Calculated properties

Calculations on orthorhombic La6 N4 Pt1 (Cmcm, #63) with r²SCAN yield an electron occupation of the 5d subshell per lanthanum atom of 1.7, a normalized first moment of the occupied La 5d projected density of states about E_F of -2.37 eV, an electron occupation of the 4f subshell per lanthanum atom of 0.2, a normalized first moment of the occupied La 4f projected density of states about E_F of -2.33 eV, an electron occupation of the 5d subshell per platinum atom of 8.9 and a normalized first moment of the occupied Pt 5d projected density of states about E_F of -3.48 eV. With r²SCAN, we obtain for monoclinic Ba2 O6 Rh1 Ru1 (C2/m, #12) an electron occupation of the 2p subshell per oxygen atom of 5.0 and an occupied O 2p band center relative to the valence band maximum of -3.73 eV. Calculations on MoRh2Pd (Pmmn) with r²SCAN yield an electron occupation of the 4d subshell per molybdenum atom of 5.0, a normalized first moment of the occupied Mo 4d projected density of states about E_F of -3.12 eV, an electron occupation of the 4d subshell per rhodium atom of 8.2, a normalized first moment of the occupied Rh 4d projected density of states about E_F of -3.06 eV, an electron occupation of the 4d subshell per palladium atom of 9.1 and a normalized first moment of the occupied Pd 4d projected density of states about E_F of -3.83 eV. Calculations on monoclinic La4 N2 Se1 Te2 (C2/m, #12) with r2SCAN+rVV10 yield an electron occupation of the 5s subshell per tellurium atom of 1.7, an occupied Te 5s band center relative to the valence band maximum of -9.99 eV, an electron occupation of the 5p subshell per tellurium atom of 4.6, an occupied Te 5p band center relative to the valence band maximum of -1.56 eV, an electron occupation of the 4p subshell per selenium atom of 4.5 and an occupied Se 4p band center relative to the valence band maximum of -2.67 eV. With r²SCAN, we obtain for monoclinic Bi3 O9 Ta1 Ti1 (P2₁, #4) an electron occupation of the 6s subshell per bismuth atom of 1.8, an occupied Bi 6s band center relative to the valence band maximum of -8.04 eV, an electron occupation of the 6p subshell per bismuth atom of 1.3, an occupied Bi 6p band center relative to the valence band maximum of -3.61 eV, an electron occupation of the 3d subshell per titanium atom of 2.0 and an occupied Ti 3d band center relative to the valence band maximum of -3.16 eV. Calculations on monoclinic Rb2 Se5 V1 (C2, #5) with r2SCAN+rVV10 yield an electron occupation of the 4p subshell per rubidium atom of 6.0, an occupied Rb 4p band center relative to the valence band maximum of -10.73 eV, an electron occupation of the 3d subshell per vanadium atom of 3.7, an occupied V 3d band center relative to the valence band maximum of -1.96 eV, an electron occupation of the 4p subshell per selenium atom of 4.5 and an occupied Se 4p band center relative to the valence band maximum of -2.35 eV. With r2SCAN+rVV10, we obtain for hexagonal S2 V1 (P6₃mc, #186) an electron occupation of the 3d subshell per vanadium atom of 3.7, a normalized first moment of the occupied V 3d projected density of states about E_F of -3.08 eV, an electron occupation of the 3p subshell per sulfur atom of 4.4 and a normalized first moment of the occupied S 3p projected density of states about E_F of -3.60 eV. Calculations on Ba3La4O9 (R3) with r²SCAN yield an electron occupation of the 5p subshell per barium atom of 5.9, an occupied Ba 5p band center relative to the valence band maximum of -11.07 eV, an electron occupation of the 5d subshell per lanthanum atom of 1.3, an occupied La 5d band center relative to the valence band maximum of -1.72 eV, an electron occupation of the 4f subshell per lanthanum atom of 0.2 and an occupied La 4f band center relative to the valence band maximum of -0.92 eV. Calculations on TaNbWMn (F-43m) with r²SCAN yield an electron occupation of the 3d subshell per manganese atom of 5.8 and a normalized first moment of the occupied Mn 3d projected density of states about E_F of -1.67 eV. With r2SCAN+rVV10, we obtain for monoclinic B1 F4 H5 O2 (P2₁/c, #14) an electron occupation of the 2p subshell per fluorine atom of 5.5 and an occupied F 2p band center relative to the valence band maximum of -2.45 eV. Calculations on hexagonal C2 Ca1 Ni8 Y1 (P6/mmm, #191) with r²SCAN yield an electron occupation of the 4d subshell per yttrium atom of 2.2, a normalized first moment of the occupied Y 4d projected density of states about E_F of -2.62 eV, an electron occupation of the 3d subshell per nickel atom of 8.8, a normalized first moment of the occupied Ni 3d projected density of states about E_F of -2.16 eV, an electron occupation of the 2p subshell per carbon atom of 3.6 and a normalized first moment of the occupied C 2p projected density of states about E_F of -5.66 eV. Calculations on trigonal H6 Ir1 Li1 Tl2 (P3̄m1, #164) with r²SCAN yield an electron occupation of the 5d subshell per iridium atom of 8.0, an occupied Ir 5d band center relative to the valence band maximum of -2.07 eV, an electron occupation of the 6s subshell per thallium atom of 1.9, an occupied Tl 6s band center relative to the valence band maximum of -3.78 eV, an electron occupation of the 6p subshell per thallium atom of 0.9 and an occupied Tl 6p band center relative to the valence band maximum of -2.97 eV. Calculations on triclinic Cu1 Ga2 Pt1 (P1̄, #2) with r²SCAN yield an electron occupation of the 5d subshell per platinum atom of 9.0, a normalized first moment of the occupied Pt 5d projected density of states about E_F of -3.88 eV, an electron occupation of the 3d subshell per copper atom of 9.7, a normalized first moment of the occupied Cu 3d projected density of states about E_F of -3.31 eV, an electron occupation of the 4s subshell per gallium atom of 1.2 and a normalized first moment of the occupied Ga 4s projected density of states about E_F of -7.00 eV. With r2SCAN+rVV10, we obtain for tetragonal Ba1 P1 Ru1 Sn1 (P4/nmm, #129) an electron occupation of the 5p subshell per tin atom of 3.0, a normalized first moment of the occupied Sn 5p projected density of states about E_F of -2.55 eV, an electron occupation of the 3p subshell per phosphorus atom of 3.7 and a normalized first moment of the occupied P 3p projected density of states about E_F of -4.30 eV. With r²SCAN, we obtain for cubic Pd3 S2 Sn2 (I2₁3, #199) an electron occupation of the 3p subshell per sulfur atom of 4.5 and a normalized first moment of the occupied S 3p projected density of states about E_F of -4.08 eV. Calculations on orthorhombic Al2 Ca1 Zn1 (Cmcm, #63) with r²SCAN yield an electron occupation of the 3d subshell per zinc atom of 9.9, a normalized first moment of the occupied Zn 3d projected density of states about E_F of -7.64 eV, an electron occupation of the 3p subshell per aluminum atom of 2.8 and a normalized first moment of the occupied Al 3p projected density of states about E_F of -2.62 eV. Calculations on monoclinic O6 Os1 Sr1 Ti1 (C2, #5) with r²SCAN yield an electron occupation of the 3d subshell per titanium atom of 2.0, an occupied Ti 3d band center relative to the valence band maximum of -4.23 eV, an electron occupation of the 5d subshell per osmium atom of 5.0, an occupied Os 5d band center relative to the valence band maximum of -5.39 eV, an electron occupation of the 2p subshell per oxygen atom of 4.9 and an occupied O 2p band center relative to the valence band maximum of -3.67 eV. With r²SCAN, we obtain for monoclinic Co1 Sc4 Zr1 (C2/m, #12) an electron occupation of the 3d subshell per scandium atom of 1.9, a normalized first moment of the occupied Sc 3d projected density of states about E_F of -1.19 eV, an electron occupation of the 4d subshell per zirconium atom of 3.3, a normalized first moment of the occupied Zr 4d projected density of states about E_F of -1.00 eV, an electron occupation of the 3d subshell per cobalt atom of 7.9 and a normalized first moment of the occupied Co 3d projected density of states about E_F of -2.00 eV. Calculations on trigonal Ag6 O6 Sb1 (P3̄1c, #163) with r²SCAN yield an electron occupation of the 4d subshell per silver atom of 9.7, a normalized first moment of the occupied Ag 4d projected density of states about E_F of -3.22 eV, an electron occupation of the 5s subshell per antimony atom of 0.7, a normalized first moment of the occupied Sb 5s projected density of states about E_F of -8.96 eV, an electron occupation of the 5p subshell per antimony atom of 1.1 and a normalized first moment of the occupied Sb 5p projected density of states about E_F of -5.61 eV. With r²SCAN, we obtain for monoclinic Ba5 Bi5 O13 (C2, #5) an electron occupation of the 2p subshell per oxygen atom of 5.1 and an occupied O 2p band center relative to the valence band maximum of -2.89 eV. Calculations on triclinic C₈H₁₀N₁₄O₄ (P1̄, #2) with r2SCAN+rVV10 yield an electron occupation of the 2p subshell per carbon atom of 2.5, an occupied C 2p band center relative to the valence band maximum of -5.14 eV, an electron occupation of the 1s subshell per hydrogen atom of 0.6, an occupied H 1s band center relative to the valence band maximum of -6.85 eV, an electron occupation of the 2p subshell per oxygen atom of 4.4 and an occupied O 2p band center relative to the valence band maximum of -3.40 eV. With r²SCAN, we obtain for orthorhombic Ga9 La11 Rh4 (Cmmm, #65) an electron occupation of the 5d subshell per lanthanum atom of 2.2, a normalized first moment of the occupied La 5d projected density of states about E_F of -2.07 eV, an electron occupation of the 4f subshell per lanthanum atom of 0.2, a normalized first moment of the occupied La 4f projected density of states about E_F of -1.43 eV, an electron occupation of the 4d subshell per rhodium atom of 8.3 and a normalized first moment of the occupied Rh 4d projected density of states about E_F of -2.49 eV. Calculations on Sc4Ru2Sn5 (P2/m) with r²SCAN yield an electron occupation of the 5p subshell per tin atom of 2.8 and a normalized first moment of the occupied Sn 5p projected density of states about E_F of -3.01 eV. Calculations on monoclinic Ac2 O4 (C2/m, #12) with r²SCAN yield an electron occupation of the 6d subshell per actinium atom of 1.1, an occupied Ac 6d band center relative to the valence band maximum of -2.08 eV, an electron occupation of the 5f subshell per actinium atom of 0.4, an occupied Ac 5f band center relative to the valence band maximum of -1.53 eV, an electron occupation of the 2p subshell per oxygen atom of 4.5 and an occupied O 2p band center relative to the valence band maximum of -2.00 eV.